Calculated properties

Q: What does RPBE//rev-vdW-DF2 give for the decomposition of Si2H6* to SiH3SiH2* + H* over silicon-terminated tetragonal MoSi2(112) with preadsorbed molybdenum (19.4 atoms/nm²) (slab area 1.24 × 10⁻¹⁴ cm² per cell) (remark: not checked against measurements; the surface itself rearranges; the layer rearranges into a lower form than its reference; an adsorbed state may be short-lived; it may split as it lands; a pose with a barely broken bond is lower)?
A: The reaction energy at infinite separation of the adsorbed species is -0.50 eV.

Q: What does ωB97X-D3(BJ) give for gaseous TaCl2(OH)⁺ (doublet, cation of: dichloro(hydroxo)tantalum)?
A: The distance from the tantalum centre to a ligand chlorine atom is 2.215 Å, the interatomic distance d(Ta-O) is 1.807 Å, the ∠Cl–Ta–Cl is 121 deg and the bond angle ∠(Cl–Ta–O) is 120 deg.

Q: What does rev-vdW-DF2 give for splitting of chemisorbed BBB into adsorbed B2 and a boron adatom on Al-terminated Al3Ti(110) (remark: this method missed its lab check; the surface itself rearranges; the saddle has no imaginary mode on a rigid slab)?
A: The E_TS − E_IS, with the adsorbed reactant as initial state is 1.29 eV.

Task: estimate the dielectric-dependent range-separated hybrid r²SCAN result for substitutional Y on the Mo site in freestanding 2H-MoS2 monolayer (remark: such values missed their lab check).
Answer: charge-state transition level (−/2−) referenced to the VBM 2.32 eV, charge-state transition level (−/2−) under the CBM 0.44 eV and vacuum-aligned ε(-1/-2) -4.34 eV

Q: What does ωB97M-V//ωB97X-D3(BJ) give for the gas-phase protolysis Si(CH3)3(N(CH3)2) + HI → SiI(CH3)3 + HN(CH3)2?
A: The 298 K reaction enthalpy is -37.4 kJ mol⁻¹, the ΔG of reaction at 100 °C and 1 bar is -43.1 kJ mol⁻¹, the ΔG of reaction at 200 °C and 1 bar is -44.9 kJ mol⁻¹, the ΔG of reaction at 300 °C and 1 bar is -46.7 kJ mol⁻¹ and the ΔG of reaction at 400 °C and 1 bar is -48.4 kJ mol⁻¹.

Task: estimate the HSE06 on r²SCAN+rVV10 geometries result for polar orthorhombic (Pca21) Hf0.5Zr0.5O2 with La on 6.25% of the cation sites and compensating vacancies on 1.56% of the O sites (uniform cation-plane-crossing switching path through Pbcm (oxygen crosses), (111) film, ε_biax = +3%, one quasirandom Hf15Zr15La2O63 cell) (remark: not checked against measurements).
Answer: activation barrier for ferroelectric switching 180.0 meV per formula unit

Task: estimate the RPBE ΔSCF on r²SCAN+rVV10 geometries result for a surface Ru atom (bonded to H, 6 Al and 4 Ru, and to P of the adsorbate; 0.1 Å above the adsorbate-free surface's top heavy atom; one of 2 alike) beside reacted PH3 (split into HP (on Ru) and 2 × H (on Ru)) on bare (110) face of RuAl (at a coverage of 1.00/nm²) (remark: its lab check passed, but had no case like this; its calibration, in a metal, may not carry over; other products may be lower).
Answer: ruthenium 3d5/2 electron binding energy below the Fermi level after calibration against a single experimental peak 279.23 eV

Task: estimate the r²SCAN+rVV10 on rescaled rev-vdW-DF2 geometries result for C migration (inward) at C54 TiSi2(111) (Si termination) (axes a < b < c, 1.5 C atoms/nm², from its most stable site up to 2.15 Å deep to that 2.15 to 4.3 Å deep) (remark: not checked against measurements; the clean surface is partly reconstructed; a host atom moved far off its site).
Answer: overall ΔE‡ (no ZPE correction) 1.04 eV

Q: What does r²SCAN ΔSCF on r²SCAN+rVV10 geometries give for a C atom (bonded to 2 H, O and C; one of 4 alike) of intact adsorbed Si(OEt)4 on Ru(0001), with a quarter layer of O in hcp hollows (2×2) (coverage 0.99 per nm²) (remark: its lab check passed, but had no case like this; the hole is probably overscreened in this small cell)?
A: The carbon 1s electron binding energy below the Fermi level after calibration against a single experimental peak is 286.37 eV.

Q: What does r²SCAN-D4/SMD//B3LYP-D4 give for the aqueous oxidation of the Si-Si bond of Si(SiH3)(CH3)(OH)-SiH3 (a cluster model of silicon with carbon) by peracetic acid (3 additional explicit water molecules, 1 M etchant, stepwise oxidation) (remark: this method missed its lab check)?
A: The free energy of activation ΔG_act (25 °C, max. rise from reactants or any prior minimum) is 92.5 kJ mol⁻¹ and the per-bond log10 TST rate (rate in s⁻¹) for 1 M etchant at T = 25 °C is -3.4.

Q: What does HSE06 on r²SCAN geometries give for an O atom (bonded to 4 In; 3.43 Å from the defect) at an O vacancy (charge 0; the missing O was bonded to 3 In; nearest metals In at 1.8 Å, In at 1.8 Å, In at 2.5 Å, In at 3.4 Å and In at 3.7 Å) in non-crystalline In2O3 (remark: such values missed their lab check; a learned potential made the glass)?
A: The nuclear quadrupole coupling constant C_Q of ¹⁷O is -2.92 MHz.

Q: What does r²SCAN+rVV10 give for one H2O molecule in amorphous Si52N56H16 (a model of Si-rich SiN:H at 13 at.% H concentration) (remark: not checked against measurements; the glass is a bond-switching model; for the intact gas, which may also react with the glass)?
A: The insertion energy at the most favorable site (from the gas phase, negative when bound, median across 5 cells) is -0.62 eV and the incorporation energy with zero-point correction at the most stable site (from the free gas, negative if exothermic, median over 5 cells) is -0.50 eV.

Q: What does r²SCAN on r²SCAN+rVV10 geometries give for the adsorbed product of the step Mo(CO)6 → Mo(CO)5* + CO* on bare Cu(111) (coverage 1.14 per nm²) (remark: the product may have lower forms)?
A: The work function Φ of the adsorbate/substrate system is 5.28 eV.

Task: estimate the CCSD(T)//ωB97X-D3(BJ) result for the gas-phase dissociative ionization e⁻ + SiMe2Cl2 → SiMe2Cl⁺ + Cl + 2 e⁻ (remark: not checked against measurements).
Answer: 0 K thermochemical threshold energy 11.66 eV

Q: What does r2SCAN give for yttrium-doped wurtzite GaN (33.3% of cation sites) ((0001) film, -3% biaxial strain, one Ga32Y16N48 SQS) (remark: not checked against measurements)?
A: The open-circuit LA velocity along c, v_L^D is 6.84 km/s.

Task: estimate the r²SCAN + SOC result for IrIn2 (Fddd) (r2SCAN-optimized geometry with lattice parameters a < b < c).
Answer: ⟨v_F⟩ 5.04 ×10⁵ m/s

Task: estimate the r2SCAN result for a Ga atom (bonded to 5 O; 3.95 Å from the defect) at an O vacancy (charge +2; the missing O was bonded to 1 Ga and 2 Zn; nearest metals Zn at 2.2 Å, Ga at 2.5 Å, Zn at 2.8 Å, Ga at 3.1 Å and Ga at 3.5 Å) in non-crystalline InGaZnO4 (remark: such values missed their lab check; a learned potential made the glass).
Answer: ⁷¹Ga quadrupolar coupling constant C_Q 24.4 MHz and asymmetry parameter of the nuclear quadrupole interaction 0.45

Q: What does detailed balance with unit sticking on r²SCAN+rVV10//rev-vdW-DF2 give for CH3NC(CH3)NCH2 on the Al/Rh-terminated (110) surface of RhAl (remark: the same calculation in rev-vdW-DF2 missed its lab check on binding energies)?
A: The log10(k_des/s⁻¹) at 200 °C is -10.5, the log10(k_des/s⁻¹) at 300 °C is -5.3 and the log10(k_des/s⁻¹) at 400 °C is -1.7.

Q: What does a collision-limit estimate on PBE0-D3(BJ) give for the gas-phase reaction BCpCl2 → BCpCl + Cl (remark: not checked against measurements)?
A: The maximum possible log10 k∞ at 200 °C, k∞ in s⁻¹ is -34.8, the maximum possible log10 k∞ at 300 °C, k∞ in s⁻¹ is -25.8 and the maximum possible log10 k∞ at 400 °C, k∞ in s⁻¹ is -19.4.

Task: estimate the ωB97X-V result for the gas-phase oxidative addition Ru(PhEt) + HI → RuH(PhEt)I (PhEt: ethylbenzene).
Answer: Hirshfeld partial charge on the Ru atom of the first reactant 0.20 e

Q: What does HSE06 at r²SCAN's lattice give for a nearest-neighbor N(i)–N(i) pair in 4H-silicon carbide (4H polytype, charge 0, C1 symmetry, local vibrational mode: the 3rd highest of 5 found about its light atoms)?
A: The harmonic frequency ω is 1109 cm-1.

Task: estimate the r²SCAN+rVV10 result for Ta(i) in ordered In0.75Al0.25As (P-43m) (ordered alloy).
Answer: net atomic charge of Ta from Bader analysis, defect charge state +5 1.47 e, net atomic charge of Ta from Bader analysis, defect charge state +4 1.31 e, net atomic charge of Ta from Bader analysis, defect charge state +3 1.16 e and net atomic charge of Ta from Bader analysis, defect charge state +1 0.86 e

Task: estimate the r2SCAN result for a Ga atom (bonded to 6 O; 3.62 Å from the defect) at interstitial H (charge +1; as a hydroxyl; nearest metals In at 2.5 Å, In at 2.7 Å, In at 2.7 Å, In at 2.7 Å and Zn at 2.7 Å) in amorphous oxide with a metal composition of In:Ga:Zn = 2:2:1 (remark: not checked against measurements; a learned potential made the glass; includes a lasting rearrangement of the glass; without the cell's charged background, about 0.2 eV higher per unit of positive charge; with the core hole its sign may differ).
Answer: initial-state Ga 1s binding energy relative to the average for gallium in the defect-free film -0.51 eV and initial-state ΔBE(Ga 1s) vs. the same atom without the defect -0.18 eV

Task: estimate the a mean-field microkinetic model on r²SCAN+rVV10//rev-vdW-DF2 (worse than guessing on published processes) result for thermal ALD of Ir on Ir(111) from IrCl3, then NH3, then H2 (doses: 10 Pa for 2 s then 100 Pa for 10 s then 100 Pa for 10 s, with 5 s purges) (remark: this model missed its lab check; self-limited growth).
Answer: net Ir loading per cycle at T = 100 °C 0.24 atoms/nm² and net Ir loading per cycle at T = 200 °C 3.8 atoms/nm²

Q: What does r²SCAN+rVV10 give for isolated iron atom on a free-standing hexagonal BN monolayer with a single nitrogen vacancy (remark: not checked against measurements; leaving the opening costs more)?
A: The crossing barrier from the upper face to the lower face, with the landed adatom as initial state is 3.09 eV and the E_a for penetration of the sheet from below, from the landing site is 3.09 eV.

Task: estimate the TASK result for a V_Ga + 2H complex near the amorphous SiO2/amorphous InGaZnO4 interface (2.6 Å from interface 1 on the amorphous InGaZnO4 side) (remark: one site in one model; a metastable level in HSE06; includes a wider rearrangement of the stack; the same calculation in HSE06 missed its lab check).
Answer: thermodynamic charge-state transition energy (+1/0) measured from the valence band top of amorphous InGaZnO4 1.03 eV

Q: What does r²SCAN + defect scattering theory give for Pd(i) in Pd2Al3 (P-3m1) (remark: not checked against measurements)?
A: The Tr(Δρ_0)/(3c) (c → 0) is 6.89 μΩ cm per at.%, the dilute-limit defect resistivity per at.% for current along a is 6.43 μΩ cm per at.% and the Δρ_0,c per at.% in the dilute limit is 7.83 μΩ cm per at.%.

Task: estimate the HSE06 on r²SCAN geometries result for a Ga atom (neighbours O at 1.88, 1.91 and 1.97 Å; nearest metal Ga at 2.81 Å; 1.73 Å from the defect) with the most spin in its sphere at an O vacancy (charge +1; the missing O was bonded to 3 Ga; nearest metals Ga at 1.7 Å, Ga at 2.3 Å, Ga at 3.1 Å, Ga at 3.3 Å and Ga at 3.6 Å) in amorphous Ga2O3 (remark: a learned potential made the glass; this form is never the stable one in HSE06).
Answer: atomic s spin population ρ_s in the PAW sphere 0.215 electrons, spin-up minus spin-down p occupancy of the atom's PAW sphere 0.142 electrons and net spin of d character in the atom's projector augmented-wave sphere -0.001 electrons

Task: estimate the optB88-vdW//rev-vdW-DF2 result for the reaction CH3C(O)CHC(CH2)O* → CH3C(O)CHCCH2* + O* on Mo(321) (remark: not checked against measurements).
Answer: reaction energy at infinite separation of the adsorbed species -1.21 eV

Task: estimate the PBE0-D3(BJ) result for the gas-phase reaction SiF4(PH3) → SiF4 + PH3 (remark: not checked against measurements; a ligand is only loosely held).
Answer: BDE at 298 K 4.4 kJ mol⁻¹ and ΔS_rxn at 298 K and 1 bar 92 J/(mol K)

Task: estimate the CCSD(T)//ωB97X-D3(BJ) result for the gas-phase protolysis SiH2Cl2 + HN(CH3)2 → SiHCl2N(CH3)2 + H2 (remark: the same calculation in ωB97M-V missed its lab check on activation energies).
Answer: ΔH‡(298 K) relative to separated reactants on the singlet surface 118.8 kJ mol⁻¹

Q: What does optB88-vdW//rev-vdW-DF2 give for CH3CH2CH3 adsorbed on Al/Sc-terminated Al3Sc(111) (remark: the same calculation in rev-vdW-DF2 missed its lab check)?
A: The surface binding energy of the adsorbate, E_b (negative if bound) is -0.44 eV and the formation energy referenced to gas-phase CH4 and H2 is 0.90 eV.